Computed values

Q: What does r²SCAN+rVV10 with HSE06 band edges give for a Mg_In center in ordered AgIn0.5Ga0.5Te2 (space group No. 82) (growth conditions most conducive to defect formation)?
A: The formation energy with Fermi level at valence band top (charge 0) is 0.71 eV and the formation energy with Fermi level at valence band top (charge -1) is 0.75 eV.

Task: estimate the r²SCAN with HSE06 band edges result for a Cu_C center in 3C-CSi (remark: further charges may be stable).
Answer: unpaired electrons (charge +3) 0.00 and unpaired electrons (charge +2) 1

Q: What does r²SCAN give for the LaO4P(001) surface (space group No. 14) (O termination above 2 O)?
A: The surface energy is 0.71 J/m2.

Q: What does HSE give for a randomly substituted solid solution of CuAlxRh1−xO2 (x = 0.5) (space group No. 166)?
A: The computed band gap is 2.86 eV.